First-principles data

At the HSEsol level, ZnRuPtZr (F4̄3m) shows a calculated band gap of 0.00 eV.